Computed values

Q: What does PBE spin-spin tensor give for the NV⁻ center in 3C-SiC with C at a back site under (−1.3, −2, 0)% strain?
A: The zero-field splitting D is 2214 MHz and the rhombic splitting E is 445 MHz.

Task: estimate the PBE (216 sites) result for NV⁻ in diamond at (+1.5, +1.5, +1.5)% strain.
Answer: zero-field splitting D 2081 MHz and dipolar coupling b of ¹³C at C1 26.4 MHz